DFT results

Within AK13, monoclinic In2Ga2Se3Te (No. 6) is found to have a directionally averaged hole effective mass (harmonic mean) of 0.477 m_e.
Within r²SCAN+D3(BJ)-ATM+SOC, trigonal SnPt3S8 (No. 164) is found to have a directionally averaged hole effective mass (harmonic mean) of 1.275 m_e and a mixing energy relative to SnS2 and PtS2 in the P-3m1 structure of -10.03 meV per atom.
Within DFT-PBEsol, monoclinic Ca2YAgSe4 (No. 10) is found to have a directionally averaged hole effective mass (harmonic mean) of 0.489 m_e, a VRH shear modulus G of 28.47 GPa, a polycrystalline Young's modulus (Hill) of 73.81 GPa, a Poisson's ratio νH in the Hill approximation of 0.296, a vL (polycrystal) of 4.397 km s⁻¹ and a transverse sound velocity vt of the polycrystalline aggregate of 2.366 km s⁻¹.
Within mBJ, orthorhombic ZnAlNO (No. 29) is found to have a directionally averaged hole effective mass (harmonic mean) of 1.259 m_e and a median optical transition energy E_med of 10.82 eV.
Within rev-vdW-DF2, triclinic AlIn2Se3 (No. 1) is found to have a directionally averaged hole effective mass (harmonic mean) of 0.204 m_e.
A sheet of Mo2SeTe3 (Cm) (2 layers) was studied in r²SCAN+rVV10 (remark: doubtful), where its directionally averaged hole effective mass (harmonic mean) equals 0.680 m_e.
Within DFT-r2SCAN, monoclinic Al2TeSSe (No. 9) is found to have a directionally averaged hole effective mass (harmonic mean) of 0.653 m_e, a VRH shear modulus G of 17.11 GPa, a polycrystalline Young's modulus (Hill) of 42.39 GPa, a mixing energy relative to Al2S2Se and Al2Te2Se in the I41md structure of -0.317 meV per atom, a Poisson's ratio νH in the Hill approximation of 0.239 and a vL (polycrystal) of 3.841 km s⁻¹.
Within mBEEF, BaYNO (Pca21) (remark: doubtful) is found to have a directionally averaged hole effective mass (harmonic mean) of 1.599 m_e.
A sheet of Y2O2BrI (P4mm) (2 layers) was studied in r²SCAN+D3(BJ), where its directionally averaged hole effective mass (harmonic mean) equals 0.499 m_e.
Within DFT-PBEsol, triclinic MgPb3TeS2Se (No. 1) is found to have a directionally averaged hole effective mass (harmonic mean) of 0.230 m_e and a mixing energy relative to MgPb3S3Se and MgPb3Te3Se in the Cm structure of 37.09 meV per atom.
Within DFT-r2SCAN, tetragonal K2Mg2AsSb (No. 99) (remark: doubtful) is found to have a directionally averaged hole effective mass (harmonic mean) of 0.597 m_e.
Al3GaSe2S2Te2 (P1) was studied in DFT-r2SCAN (remark: doubtful), where its directionally averaged hole effective mass (harmonic mean) equals 1.651 m_e.
monoclinic Cs2BeO2 (No. 12) was studied in DFT-PBEsol (remark: doubtful), where its directionally averaged hole effective mass (harmonic mean) equals 4.000 m_e.
Within DFT (LDA), orthorhombic SrCaMg4As2P2 (No. 65) (remark: doubtful) is found to have a directionally averaged hole effective mass (harmonic mean) of 0.450 m_e.
orthorhombic ordered Si1.5Ge0.5C (No. 36) was studied in DFT-PBEsol, where its directionally averaged hole effective mass (harmonic mean) equals 0.576 m_e, its VRH shear modulus G equals 114.7 GPa, its polycrystalline Young's modulus (Hill) equals 276.9 GPa, its frequency of the highest optical mode at Γ in the computed cell equals 749.0 cm⁻¹, its mixing energy relative to SiC and SiGe in the P63mc structure equals 222.3 meV per atom and its Poisson's ratio νH in the Hill approximation equals 0.207.
rhombohedral MgLuAlO4 (No. 160) was studied in DFT-PBEsol (remark: doubtful), where its directionally averaged hole effective mass (harmonic mean) equals 1.898 m_e.
Within DFT-HSE06, rhombohedral SrSiO3 (No. 166) (remark: doubtful: two programs disagree under PBEsol) is found to have a directionally averaged hole effective mass (harmonic mean) of 1.337 m_e.
Li2AlGaSe4 (Pc) was studied in MS1, where its directionally averaged hole effective mass (harmonic mean) equals 0.554 m_e.
Within DFT-r2SCAN, rhombohedral YHI2 (No. 160) is found to have a directionally averaged hole effective mass (harmonic mean) of 1.414 m_e.
Within r²SCAN+rVV10, monoclinic Sr2In2O5 (No. 12) (remark: doubtful) is found to have a directionally averaged hole effective mass (harmonic mean) of 1.563 m_e.
monoclinic LiMgCl2Br (No. 11) was studied in r²SCAN+rVV10, where its directionally averaged hole effective mass (harmonic mean) equals 1.398 m_e.
monoclinic Ba2Bi2O2Te3 (No. 12) was studied in r²SCAN+D3(BJ) (remark: doubtful), where its directionally averaged hole effective mass (harmonic mean) equals 0.328 m_e.
monoclinic Al5GaSe6 (No. 8) was studied in r²SCAN+D3(BJ), where its directionally averaged hole effective mass (harmonic mean) equals 0.467 m_e.
Within DFT-r2SCAN, monoclinic FeBi2F8 (No. 12) (remark: doubtful) is found to have a directionally averaged hole effective mass (harmonic mean) of 6.872 m_e.